{"formula": "Mg5S4Se", "sg": "Imm2", "xc": "r²SCAN", "density [g/cm3]": 2.348, "average nearest-neighbor distance [Å]": 2.458, "length of lattice vector a [Å]": 4.037, "lattice parameter b [Å]": 20.20, "unit cell dimension c [Å]": 5.702, "⟨dNN⟩ (Mg site, 4-fold coordination) [Å]": 2.473}
{"formula": "MgSe", "sg": "#186", "xc": "PBE", "density [g/cm3]": 3.187, "average nearest-neighbor distance [Å]": 2.594, "length of lattice vector a [Å]": 4.243, "unit cell dimension c [Å]": 20.71, "⟨dNN⟩ (Se site, 4-fold coordination) [Å]": 2.595, "observed": "MgSe (halite type, Fm-3m): density 4.27 g/cm³"}
{"formula": "GeC", "sg": "P-6m2", "xc": "r²SCAN", "density [g/cm3]": 6.332, "average nearest-neighbor distance [Å]": 2.236, "length of lattice vector a [Å]": 3.048, "unit cell dimension c [Å]": 2.758, "shortest Ge nearest-neighbor distance [Å]": 2.236}
{"formula": "ScAlN2", "sg": "#166", "xc": "PBE", "density [g/cm3]": 4.159, "average nearest-neighbor distance [Å]": 2.127, "length of lattice vector a [Å]": 3.055, "unit cell dimension c [Å]": 14.81, "⟨dNN⟩ (Al site, 6-fold coordination) [Å]": 2.100}